Ru (ruthenium metal) (P63/mmc, hexagonal), freestanding 2.99 nm (0001) film, 14 atomic layers thick, top surface covered by an ordered fluorine overlayer at 7.9 atoms nm⁻² / PBEsol on rescaled r2SCAN geometries (remark: this method missed its lab check on elements' work functions) / mean work function φ (upper and lower surfaces) 5.70 eV
NO adlayer/Al-terminated D0₂₃-ZrAl3(110), simulation cell of 1.47 nm² in the surface plane / rev-vdW-DF2 (remark: the surface itself rearranges; at best metastable in rev-vdW-DF2) / eΦ at an adsorbate coverage of 4.1 per nm² 4.38 eV / eΦ at an adsorbate coverage of 5.4 per nm² 4.67 eV / eΦ at an adsorbate coverage of 7.5 per nm² 5.30 eV
Pt2Al3 (P-3m1), free-standing 0.81 nm diameter [0001] nanowire, 17 atoms per repeat, as Al10Pt7 / r2SCAN meta-GGA (remark: this method missed its lab check on elements' work functions) / WF 4.54 eV
an adlayer of acac on Al/Cu-terminated η2-CuAl(001) (axes b < c < a), 1.48 nm² cell, acac: acetylacetonate / rev-vdW-DF2 (remark: may be far too high, as forms that rebuild the surface were set aside) / eΦ at an adsorbate coverage of 4.7 per nm² 2.98 eV / mean Bader partial charge summed over each adsorbate, at 4.7 adsorbates per square nanometer -1.17 e
H/Rh(100) with 13.9 H atoms nm⁻² adsorbed on the originally clean surface, lateral cell area of 1.15 nm² / r2SCAN+rVV10 (remark: its electronic state is in doubt; r2SCAN+rVV10's magnetism here may be an artefact; this method missed its lab check on level shifts) / work function (WF) 5.82 eV / work function change relative to the unmodified surface 0.61 eV
Au (gold) (Fm-3m, cubic), freestanding 1.19 nm (111) film, 5 atomic layers thick, top surface covered by an ordered chlorine overlayer at 6.8 atoms nm⁻² / PBEsol on rescaled r2SCAN geometries (remark: this method missed its lab check on elements' work functions) / mean work function φ (upper and lower surfaces) 5.64 eV
AuAl2 (purple gold) (Fm-3m, cubic), freestanding 1.7 nm (110) film, thickness of 8 atomic planes / RPBE on rescaled r2SCAN geometries (remark: this method missed its lab check on elements' work functions) / WF 4.42 eV
OsSi (osmium monosilicide) (Pm-3m, cubic), freestanding 0.81-nm-diameter nanowire oriented along the [100] direction, Os6Si6 per period, 12 atoms in total / PBEsol on rescaled r2SCAN geometries (remark: this method missed its lab check on elements' work functions) / WF 4.66 eV
Cu2Al3 (P-3m1, trigonal), freestanding 0.2 nm (11-20) film, number of atomic layers N = 1 / r2SCAN meta-GGA (remark: this method missed its lab check on elements' work functions) / WF 4.40 eV
adlayer of HfCp on Si-terminated HfSi(210) (axes b < c < a), simulation cell of 2.14 nm² in the surface plane / rev-vdW-DF2 (remark: at best metastable in rev-vdW-DF2; a forced packing, past saturation) / eΦ at an adsorbate coverage of 5.6 per nm² 2.99 eV / mean Bader partial charge summed over each adsorbate, at 5.6 adsorbates per square nanometer 0.16 e
ScAl (Pm-3m, cubic), freestanding 3.1 nm (110) film, thickness of 13 atomic planes / r2SCAN meta-GGA (remark: this method missed its lab check on elements' work functions) / WF 3.64 eV
WC (tungsten monocarbide) (P-6m2, hexagonal), freestanding 1.28 nm (0001) film, ordered array of 6.8 nitrogen adatoms per nm² on the upper face of 9 atomic layers ending in tungsten on both sides / PBEsol on rescaled r2SCAN geometries (remark: this method missed its lab check on elements' work functions) / mean work function φ (upper and lower surfaces) 5.49 eV
adlayer of tmeda on Al-terminated Ni2Al3(10-11), 1.93 nm² cell, tmeda: tetramethylethylenediamine / rev-vdW-DF2 / eΦ at an adsorbate coverage of 2.1 per nm² 2.05 eV / mean Bader partial charge summed over each adsorbate, at 2.1 adsorbates per square nanometer -0.25 e
HfSi2 (hafnium disilicide) (Cmcm, orthorhombic), freestanding 0.47 nm (110) film, 8-layer slab, Si-terminated on both sides, outermost Si–Si interlayer spacing 0.38 Å before relaxation / PBEsol on rescaled r2SCAN geometries (remark: this method missed its lab check on elements' work functions) / WF 4.87 eV
O/Ag(111) with 10.4 O atoms nm⁻² adsorbed on the originally clean surface, lateral cell area of 0.86 nm² / RPBE//r2SCAN+rVV10 (remark: a rebuilt layer, which a real surface needn't reach; r2SCAN+rVV10 missed its lab check on level shifts) / work function (WF) 4.80 eV / work function change relative to the unmodified surface 0.54 eV
TaAs (tantalum monoarsenide) (I41md, tetragonal), freestanding 2.34 nm (001) film, 16 atomic planes, top and bottom surfaces differ, upper one terminated by Ta / RPBE on rescaled r2SCAN geometries (remark: this method missed its lab check on elements' work functions; the relaxation wasn't fully converged) / mean work function φ (upper and lower surfaces) 4.46 eV
H/Co(0001) with 14.3 H atoms nm⁻² adsorbed on the originally clean surface, lateral cell area of 0.63 nm² / RPBE//r2SCAN+rVV10 (remark: r2SCAN+rVV10 missed its lab check on level shifts) / work function (WF) 4.82 eV / work function change relative to the unmodified surface -0.01 eV
overlayer of NH2 on Al-terminated NiAl(100), simulation cell of 1.0 nm² in the surface plane / rev-vdW-DF2 (remark: a forced packing, past saturation) / eΦ at an adsorbate coverage of 16.1 per nm² 2.47 eV / mean Bader partial charge summed over each adsorbate, at 16.1 adsorbates per square nanometer -0.83 e